1. Hf₂SnC MAX phase (No. 194): DFT (LDA) electronic density of states near the Fermi level (within about 0.2 eV) 0.373 states/eV per atom